Q: What does DD-RSH-CAM give for palladium substituting for gallium (Pd_{Ga}) in AlGa₃P₄ (P4̄3m, cubic) (ordered phase of the alloy)?
A: The d_NN(Pd–P) at q = -2 is 2.35 Å, the Pd dopant offset from the lattice site at q = -2 is 0.02 Å, the d_NN(Pd–P) at q = -3 is 2.33 Å and the Pd dopant offset from the lattice site at q = -3 is 0.01 Å.